LAK ΔSCF on r2SCAN geometries predicts that an O atom (bonded to 2 Al at 1.84 to 1.85 Å and 1 W at 2.17 Å; 3.1 Å from the defect's centre; 2.2 Å into the amorphous Al2O3 from the electrode's outer plane) at Al on W's site (in the electrode's outer plane) in a stack of amorphous Al2O3 between W(110) electrodes with 6.2 more O per nm² (remark: atoms' shifts narrowly missed their lab check; one small model of the interface; the stack has a lower, rebuilt form; includes a wider rearrangement of the stack; the shift's zero is unsure by a few tenths of an eV) has a ΔEB(O 1s) relative to the mean EB 3 to 5.5 Å from the metal in amorphous Al2O3 without the defect of -1.62 eV. optB88-vdW//r2SCAN+rVV10 gives the reaction Ta(NtBu)(NMe2)3 → C10H26N4Ta* + H* (by C-H scission; Ta(NtBu)(NMe2)3 = (tert-butylimido)tris(dimethylamido)tantalum) at a full inhibitor layer of (dimethylamino)trimethylsilane (bound by SiMe3(NMe2) → SiC5H14N* + ½ H2; 1.9 per nm²) on clean Ru(0001) surface (supercell area of 1.57 nm²) (remark: not checked against measurements; the inhibitors move aside, over an unknown barrier) an energy change of reaction from isolated reactants to adsorbed products of 0.00 eV. RPBE on rescaled rev-vdW-DF2 geometries predicts that Cl in place of one Al atom 1.1 Å below the Al-terminated Al3Ti(110) surface (Cl relaxes off the site) (remark: the same calculation in rev-vdW-DF2 missed its lab check on pure metals) has a substitutional formation energy E_f (μ_Cl from gaseous HCl minus 1/2 H2, μ_Al from bulk solid Al) of 1.30 eV and an impurity segregation energy, E(this site) − E(same site type 4.0 Å deep) of -0.87 eV. ωB97M-V//ωB97X-D3(BJ) gives gaseous ZrI4 (name: zirconium tetraiodide) a VIE of 9.55 eV. LAK on r2SCAN geometries predicts that an In atom (bonded to 6 O at 2.14 to 2.34 Å) in amorphous oxide of In and Ga in the atomic ratio 3:1 (defect-free, melt-quenched sample 1) (remark: such values missed their lab check, which had only other elements; a learned potential made the glass) has an indium-115 quadrupolar coupling C_Q of -137 MHz. r2SCAN with HSE06 band edges predicts that I on a lattice site in diamond-cubic Ge [Fd-3m, cubic] (remark: an unsure finite-size correction; spin-orbit coupling matters here, and is left out; this method missed its lab check) has a (0/+) CTL above the VBM of 0.55 eV and a (0/+) CTL below the CBM of 0.21 eV. r2SCAN+rVV10 gives a polar o-phase (Pca21) ZrO2 (001) film with 5 layers of metal ions and vacuum on both sides (c as the polar axis, unpassivated, surface polarity assigned as cleaved) (remark: this method missed its lab check; the film left that phase as it relaxed, and what it became depends on the search) a relative change in interlayer spacing from the bulk value for cation layers 1 and 2 (layer 1 at the positive face of the polarisation) of 4.9 %, a relative change in interlayer spacing from the bulk value for cation layers 2 and 3 (layer 1 at the positive face of the polarisation) of 4.7 %, a relative change in interlayer spacing from the bulk value for cation layers 3 and 4 (layer 1 at the positive face of the polarisation) of 4.7 % and a relative change in interlayer spacing from the bulk value for cation layers 4 and 5 (layer 1 at the positive face of the polarisation) of 0.9 %. PBE0-D3(BJ) predicts that the gas-phase reaction Ta(OH)5 → Ta(OH)4 + OH (remark: not checked against measurements) has a bond dissociation enthalpy (BDE) at 298 K of 456.5 kJ/mol and an entropy of reaction at 298 K and 1 bar of 164 J/(mol K). PBEsol gives polar o-Hf0.5Zr0.5O2 with 6.25% of the cations replaced by Mg and 3.12% of the O sites left vacant as compensation (one Hf15Zr15Mg2O62 quasi-random supercell as a single-domain (111) film, equibiaxial strain of +2%, Voigt axes set with 1 on the long axis and 3 on the polarization vector counted from the fluorite structure) (remark: not checked against measurements) an e33 of -0.67 C/m2, an e31 of -1.05 C/m2, an e32 of -1.20 C/m2, an e15 of 0.00 C/m2 and an e24 of 0.81 C/m2. RPBE//rev-vdW-DF2 gives Ni(CH2CHCH2)* → Ni* + CH2CHCH2* on the Si-terminated (111) surface of NiSi2 (remark: the saddle is mainly another motion than the bond's breaking) an intrinsic activation energy of the surface step, from the adsorbed reactant of 0.82 eV. r2SCAN+rVV10 predicts that initially bare TiN(100), after adsorbing 11.2 Br per nm² (0.71 nm² cell) (remark: a rebuilt layer, which a real surface needn't reach) has a back-bond scission count per cell of 5. r2SCAN+rVV10 predicts that a free-standing (101) film of 5 cation layers cut from tetragonal (P42/nmc) Hf0.5Zr0.5O2 (indexed on a 3.6 × 3.6 × 5.2 Å cell, Hf and Zr in alternate planes, with 3 HCl taken up on each face per 45 Å² cell) (remark: not checked against measurements; it may have no barrier to the lower form; sensitive to the arrangement of H; only metastable; the k-mesh can miss a band edge) has an ionization energy of the surface with the higher vacuum level of 8.00 eV, a surface ionization potential on the side where the vacuum level lies lower of 7.63 eV, an electron affinity of the surface with the higher vacuum level of 3.98 eV, an electron affinity relative to the lower of the film's two vacuum levels of 3.61 eV and a calculated bandgap (counting any surface states) of 4.02 eV. rev-vdW-DF2 gives Sn adatom on free-standing monolayer GaS (remark: not checked against measurements) a charge-neutral formation energy, α-Sn reference of 2.42 eV. HSE06 gives 2H-MoS2 (monolayer, free-standing), defect: adjacent V_Mo + V_S (remark: not checked against measurements) a formation energy in the neutral charge state (chemical potentials from bcc Mo and α-S) of 8.79 eV, an E^f(q = 0) at the Mo-rich limit of 7.33 eV and an E^f(q = 0) at the S-rich limit of 5.87 eV. optB88-vdW//rev-vdW-DF2 predicts that the reaction Al(acac)(CH3)2* → Al(acac)(CH3)* + CH3* on Al-terminated θ-CuAl2(001) (acac: acetylacetonate) (remark: the same calculation in rev-vdW-DF2 missed its lab check) has an intrinsic activation energy of the surface step, from the adsorbed reactant of 0.52 eV and a TS energy vs. gas-phase reactant of -1.62 eV. CCSD(T)//ωB97X-D3(BJ) predicts that the gas-phase dissociative ionization e⁻ + SnH3(NHMe) → SnH3 + NHMe⁺ (rearranged) + 2 e⁻ (remark: not checked against measurements) has a 0 K thermochemical limit for the reaction of 8.82 eV.